Calculated properties

formula & space group & case & method & average nearest-neighbor distance ⟨dNN⟩ [Å] & film thickness (nucleus to nucleus) [Å] & minimum interatomic distance [Å] \\
\hline
FeIr4Rh3 & C2/m & (010) surface, 6.7 Å film & r2SCAN meta-GGA & 2.572 & 5.192 & 2.543 \\
RuMo₂Nb₃ & Cmmm, orthorhombic & (010) slab, thickness t = 20.2 Å & r2SCAN meta-GGA & 2.723 & 18.03 & 2.621 \\